Simulation summary

According to SevenNet-0 (machine-learned potential), Ga₄InRhY (space group #123) has a bulk modulus K of 79 GPa.

According to GGA-PBEsol, AlNbO4 (space group F-43m) has a bulk modulus K of 96 GPa.

At the SevenNet-l3i5 (machine-learned potential) level, MgAu2SnTe4 (space group I-4) shows a bulk modulus K of 44 GPa.

At the GGA-PBEsol level, Cu₂La₄LiSi₄Zn (space group #44) shows a bulk modulus K of 78 GPa.

According to GGA-PBEsol, Cu₂Ni₃Sn₂ (space group #166) has a bulk modulus K of 136 GPa.

At the GGA-PBEsol level, AlGaSrTe₄ (space group #125) shows a bulk modulus K of 28 GPa.

At the PET-OMat-S (machine-learned potential) level, As₆Ga₇N (space group #146) shows a bulk modulus K of 67 GPa.

At the LDA level, TiRuNiAl (space group F-43m) shows a bulk modulus K of 217 GPa.

According to PET-OMat-S (machine-learned potential), AgGaGeSe₄ (space group #82) has a bulk modulus K of 30 GPa.

According to GGA-PBEsol, In₂N₅PSi₂Sr₂ (space group #1) has a bulk modulus K of 111 GPa.

At the PET-OMAD-S (machine-learned potential) level, InGa2AlP3Sb (space group Cm) shows a bulk modulus K of 67 GPa.

At the r²SCAN level, CaS₃Sr₂ (space group #164) shows a bulk modulus K of 55 GPa.

At the GGA-PBEsol level, AgAlGeO4 (space group I-4) shows a bulk modulus K of 76 GPa.

According to rVV10, Mo3S4Se2 (space group Cm) has a bulk modulus K of 46 GPa.

According to MACE-MPA-0 (machine-learned potential), Cu₆NiPt (space group #123) has a bulk modulus K of 151 GPa.

According to GGA-PBEsol, HNaTe (space group #11) has a bulk modulus K of 16 GPa.

At the PET-OMat-S (machine-learned potential) level, SrLaPd2As2 (space group P-3m1) shows a bulk modulus K of 72 GPa.

According to PET-OMAD-S (machine-learned potential), ordered Si₀.₅Ge₀.₅ (space group #164) has a bulk modulus K of 76 GPa.

At the SevenNet-l3i5 (machine-learned potential) level, RhW₂ (space group #227) shows a bulk modulus K of 334 GPa.

At the GGA-PBEsol level, CuMoTi (space group #129) shows a bulk modulus K of 189 GPa.

At the LDA level, Cl₆InPbSc (space group #149) (remark: doubtful: it relaxed to a cell whose proportions differ from the given one's by over 8%) shows a bulk modulus K of 24 GPa.

At the EAM (force field) level, Mo₅Ta₃ (space group #5) shows a bulk modulus K of 236 GPa.

According to GGA-PBEsol, Cr₃MoRu₂ (space group #166) has a bulk modulus K of 284 GPa.

At the GFN1-xTB (tight binding) level, B₃N₂P (space group #21) shows a bulk modulus K of 272 GPa.